First-principles data

According to HSE06, orthorhombic ZnCuPt2 in Cmmm, #65 has a density of states N(E) averaged over approximately EF ± 0.2 eV of 0.275 states/eV per atom, a mean Fermi velocity ⟨vF⟩ of 9.168 10⁵ m/s, a Hill-averaged shear modulus GH of 65.62 GPa, a VRH-averaged elastic modulus E of 176.6 GPa, a Poisson's ratio (Voigt–Reuss–Hill average) of 0.346 and a longitudinal acoustic velocity (polycrystalline average) of 4.242 km s⁻¹.
At the r2SCAN+D3(BJ) level, orthorhombic GaInTe3 in Cmc2_1, #36 (+1.5% axial strain in the [100] direction) shows a theoretical band gap of 0.72 eV.